DFT results

When a Hf atom (bonded to 4 I, and to 2 O of the surface) of intact adsorbed HfI4 on bare monoclinic ZrO2(-111) (coverage 0.75 per nm²) is calculated with HSE06 ΔSCF on r2SCAN+rVV10 geometries (remark: not checked against measurements; less sure for a transition metal in a compound), the Hf 4f7/2 core-level shift with respect to Hf bound to 4 I atoms in gaseous HfI4 is -1.63 eV.
We ran RPBE on Sn on Au's site next to a vacancy of Au in Au (space group Fm-3m) (in the lowest form on its migration path) (remark: a rival form or path lies close; the same calculation in PBEsol missed its lab check) and found that its minimum principal component of the elastic dipole tensor (positive = expansive) is -1.7 eV, its P2, elastic dipole tensor eigenvalue with P1 ≤ P2 ≤ P3 (positive for expansion) is -1.1 eV and its largest principal value of the elastic dipole tensor (positive for lattice expansion) is -0.9 eV.
We ran rev-vdW-DF2 on a layer of adsorbed C2H5 on the Al/Cu-terminated (001) facet of η2-CuAl (lattice axes ordered b < c < a) (1.23 nm² surface supercell) (remark: the surface itself rearranges; at best metastable in rev-vdW-DF2; a forced packing, past saturation; may be far too high, as forms that rebuild the surface were set aside) and found that its φ (coverage 9.7 nm⁻²) is 4.21 eV and its q_Bader per adsorbate (average, 9.7 nm⁻²) is -0.61 e.
We ran rev-vdW-DF2 on CCHCHCHC adsorbed on Al-terminated D023-ZrAl3(110) (remark: this method missed its lab check) and found that its E_f (vs. CH4(g), H2(g)) is 6.33 eV.